Simulation summary

Crystal & Case & Method & Bond distance of the new Fe-O bond in the product state [Å] \\
\hline
α-cristobalite SiO2(101) terminated by 4.9 non-geminal single silanol groups per nm² & reaction O-Fe(C5H5)* + H2O + H2O → O-Fe(OH)* + CpH + H2O (co-reactant's ligand exchange; following O-H* + FeCp2 → O-Fe(C5H5)* + CpH; the grafted Fe is bonded to one O and one OH of the surface), 1.63 nm² cell & r2SCAN+rVV10 & 1.84 \\